one P atom filling a single Ni vacancy 0.3 Å beneath the Ni/Si-terminated (111) facet of NiSi, lattice constants ordered b < a < c, phosphorus displaced from the site upon relaxation; BEEF-vdW on rescaled rev-vdW-DF2 geometries (remark: the same calculation in rev-vdW-DF2 missed its lab check on pure metals); P-for-Ni substitutional energy with μ(P) = E(PH3, gas) − (3/2)E(H2, gas) and μ(Ni) = E(FM bulk Ni) per atom: 0.19 eV; segregation energy E_seg with respect to the same type of site at a depth of 4.0 Å (negative if this site is favoured): -2.19 eV